We ran HSE06 hybrid DFT on a Si vacancy close to the SiO2/strained Si0.75Ge0.25(110) interface (in-plane lattice constant of Si) (2.6 Å from interface 2 on the Si0.75Ge0.25 side, at a site with 2 Ge and 2 Si nearest neighbours) (remark: one site in one model; includes a wider rearrangement of the stack; this method missed its lab check; includes rebonding) and found that its vertical level above valence band of Si0.75Ge0.25 (charge 0 to -1) is 0.79 eV, its relaxation energy after the vertical transition (charge 0 to -1) is 0.26 eV, its vertical level above valence band of Si0.75Ge0.25 (charge -1 to 0) is 0.21 eV, its relaxation energy after the vertical transition (charge -1 to 0) is 0.32 eV and its mass-weighted displacement ΔQ between the charge states (0/-1) is 11.9 amu^½ Å.